Simulation summary

Crystal	Symmetry	System	Theory	Remark	Result
beta-Si3N4	P63/m	Hf on Si's site next to P on Si's site, charge 0, spin 1/2, about C1 symmetry, nucleus: N with 1 P at 1.57 Å, 1 Si at 1.72 Å and 1 Hf at 2.04 Å, 2.04 Å from the atom with the most spin	PBEsol on HSE06 geometries	this charge is never the stable one	isotropic ¹⁴N hyperfine coupling a 21.9 MHz; axial ¹⁴N hyperfine coupling b (A∥ = a + 2b) 0.71 MHz; quadrupole coupling eQVzz/h of ¹⁴N 2.33 MHz; net spin on the atom (in its Voronoi cell) 0.054 electrons
wurtzite AlN	-	Mg–Si complex (Mg_Al–Si_Al), charge +1, spin 1/2, about C1 symmetry, nucleus: N with 4 Al at 1.89 to 1.90 Å, 2.91 Å from the atom with the most spin	DD-PBE0 on HSE06 geometries	-	isotropic ¹⁴N hyperfine coupling a 2.40 MHz; axial ¹⁴N hyperfine coupling b (A∥ = a + 2b) 3.27 MHz; quadrupole coupling eQVzz/h of ¹⁴N 0.40 MHz; net spin on the atom (in its Voronoi cell) 0.058 electrons
h-BN	P6_3/mmc	Be–N complex (Be_B–N_B), at the measured lattice, charge 0, spin 1/2, about Cs symmetry, nucleus: N with 3 B at 1.43 to 1.44 Å, 2.89 Å from the atom with the most spin	DD-PBE0 on HSE06 geometries	-	isotropic ¹⁴N hyperfine coupling a 1.17 MHz; axial ¹⁴N hyperfine coupling b (A∥ = a + 2b) 1.68 MHz; net spin on the atom (in its Voronoi cell) 0.030 electrons
wurtzite GaN	P63mc	Au on Ga's site, charge +1, spin 3/2, about C3v symmetry, nucleus: N with 4 Ga at 1.93 to 1.96 Å, 4.93 Å from the atom with the most spin, mean of 6 alike	PBEsol on HSE06 geometries	-	isotropic ¹⁴N hyperfine coupling a 0.92 MHz; axial ¹⁴N hyperfine coupling b (A∥ = a + 2b) 0.61 MHz; quadrupole coupling eQVzz/h of ¹⁴N 0.15 MHz; net spin on the atom (in its Voronoi cell) 0.035 electrons
rutile SnO2	P42/mnm	N on O's site next to Zn on Sn's site, charge -2, spin 1/2, about C2v symmetry, nucleus: N with 1 Zn at 2.06 Å and 2 Sn at 2.08 Å, part of the defect and with the most spin	PBEsol on HSE06 geometries	-	isotropic ¹⁴N hyperfine coupling a 20.6 MHz; axial ¹⁴N hyperfine coupling b (A∥ = a + 2b) 38.4 MHz; quadrupole coupling eQVzz/h of ¹⁴N 3.75 MHz; net spin on the atom (in its Voronoi cell) 0.885 electrons
α-Al2O3	R-3c	Ca on Al's site next to N on O's site, charge +1, spin 1/2, about C1 symmetry, nucleus: N with 1 O at 1.42 Å, 2 Al at 1.88 to 1.90 Å and 1 Ca at 2.40 Å, part of the defect and with the most spin	r2SCAN on HSE06 geometries	this charge is never the stable one; in a test radical the isotropic part was over 25% off the all-electron value	isotropic ¹⁴N hyperfine coupling a 47.5 MHz; axial ¹⁴N hyperfine coupling b (A∥ = a + 2b) 33.7 MHz
zircon (ZrSiO4)	-	N–vacancy complex (N_O–V_O), charge +2, spin 1/2, about Cs symmetry, nucleus: N with 1 Si at 1.77 Å and 2 Zr at 2.23 to 2.28 Å, part of the defect and with the most spin	r2SCAN on HSE06 geometries	in a test radical the isotropic part was over 25% off the all-electron value	isotropic ¹⁴N hyperfine coupling a 50.8 MHz; axial ¹⁴N hyperfine coupling b (A∥ = a + 2b) 39.2 MHz
diamond-cubic Ge	-	Ga–N complex (Ga_Ge–N_Ge), at the measured lattice, charge -1, spin 1/2, about C3v symmetry, nucleus: N with 3 Ge at 2.08 Å and 1 Ga at 2.14 Å, part of the defect, 2.08 Å from the atom with the most spin	PBEsol on HSE06 geometries	the cell is far too small for this state; sensitive to the k-mesh	isotropic ¹⁴N hyperfine coupling a 93.7 MHz; axial ¹⁴N hyperfine coupling b (A∥ = a + 2b) 0.61 MHz; quadrupole coupling eQVzz/h of ¹⁴N -1.04 MHz; net spin on the atom (in its Voronoi cell) 0.052 electrons
hexagonal La2O3	-	N–Si complex (N_O–Si_La), charge -1, spin 1/2, on the O site with 4 La at a mean 2.39 Å, about C1 symmetry, nucleus: N with 1 Si at 1.70 Å and 3 La at 2.50 to 2.58 Å, part of the defect, 4.24 Å from the atom with the most spin	r2SCAN on HSE06 geometries	this charge is never the stable one; the cell is far too small for this state; in a test radical the isotropic part was over 25% off the all-electron value	isotropic ¹⁴N hyperfine coupling a 0.41 MHz; axial ¹⁴N hyperfine coupling b (A∥ = a + 2b) 0.05 MHz